Q: What does RPBE on rescaled rev-vdW-DF2 geometries give for Ti in place of one Mo atom 2.4 Å below the Si-terminated hexagonal MoSi2(10-11) surface (remark: the same calculation in rev-vdW-DF2 missed its lab check on pure metals)?
A: The E_f(Ti_Mo) with respect to solid Ti and Mo is -0.02 eV and the E_seg (vs. equivalent site 4.6 Å deep, negative when this site is preferred) is 0.20 eV.